First-principles data

Formula, Space group, Case, Functional, Static permittivity, experiment
H4NF, P63mc, -0.5% biaxial strain in the (0001) plane, DFT-LDA, 3.8, -
MgS, No. 186, under 4.5 GPa, DFT (PBEsol), 6.3, "MgS (rock salt, Fm-3m) at ambient pressure: static permittivity = 11"
MgZnSc4O8, No. 216, -, DFT (PBEsol), 15.9, -
4H-SiC, -, under 10 GPa, DFT (PBE), 10.3, "SiC (4H, P63mc) at ambient pressure: static permittivity = 9.8 (300 K)"